Computed values

With DFT-r2SCAN, we obtain for Sn5CoLa (P4/mmm) a V_zz(La) of 4.73 ×10²¹ V/m², an asymmetry parameter η of the La EFG tensor of 0.10, a magnitude of C_Q(La) of 23.6 MHz, a highest nuclear quadrupole resonance frequency of lanthanum of 5.05 MHz, a V_zz(Co) of -0.57 ×10²¹ V/m² and an asymmetry parameter η of the Co EFG tensor of 0.31.
Calculations on Ta2Cu3Tl3S8 (C2) with r2SCAN+rVV10 yield a V_zz(Ta) of -11.6 ×10²¹ V/m², an asymmetry parameter η of the Ta EFG tensor of 0.91, a magnitude of C_Q(Ta) of 892 MHz and a highest nuclear quadrupole resonance frequency of tantalum of 174 MHz.
Calculations on Sn7TiO16 (Immm) with DFT-r2SCAN yield a V_zz(Ti) of -2.48 ×10²¹ V/m², an asymmetry parameter η of the Ti EFG tensor of 0.74, a magnitude of C_Q(Ti) of 14.8 MHz and a highest nuclear quadrupole resonance frequency of titanium of 2.99 MHz.
Calculations on Zn5Au3Ca2 (P-4m2) with DFT-r2SCAN yield a V_zz(Ca) of 2.00 ×10²¹ V/m², an asymmetry parameter η of the Ca EFG tensor of 0.22, a magnitude of C_Q(Ca) of 1.98 MHz and a highest nuclear quadrupole resonance frequency of calcium of 0.421 MHz.
With r2SCAN+rVV10, we obtain for Na3La2ScSe6 (C2/m) a V_zz(La) of 4.16 ×10²¹ V/m², an asymmetry parameter η of the La EFG tensor of 0.12, a magnitude of C_Q(La) of 20.7 MHz, a highest nuclear quadrupole resonance frequency of lanthanum of 4.43 MHz, a V_zz(Sc) of -0.43 ×10²¹ V/m² and an asymmetry parameter η of the Sc EFG tensor of 0.36.
Calculations on RuVNbTa (P4mm) with DFT-r2SCAN yield a V_zz(Ru) of -4.26 ×10²¹ V/m², an asymmetry parameter η of the Ru EFG tensor of 0.00, a magnitude of C_Q(Ru) of 47.4 MHz and a highest nuclear quadrupole resonance frequency of ruthenium of 14.2 MHz.
With DFT-r2SCAN, we obtain for Pd3Mg3Sc (R3m) a V_zz(Sc) of 4.02 ×10²¹ V/m², an asymmetry parameter η of the Sc EFG tensor of 0.00, a magnitude of C_Q(Sc) of 21.4 MHz, a highest nuclear quadrupole resonance frequency of scandium of 4.59 MHz, a V_zz(Mg) of 1.95 ×10²¹ V/m² and an asymmetry parameter η of the Mg EFG tensor of 0.16.
With DFT-r2SCAN, we obtain for Ni2Co15Zr2 (R-3m) a V_zz(Zr) of 4.46 ×10²¹ V/m², an asymmetry parameter η of the Zr EFG tensor of 0.00, a magnitude of C_Q(Zr) of 19.0 MHz, a highest nuclear quadrupole resonance frequency of zirconium of 5.69 MHz, a V_zz(Ni) of 0.99 ×10²¹ V/m² and an asymmetry parameter η of the Ni EFG tensor of 0.00.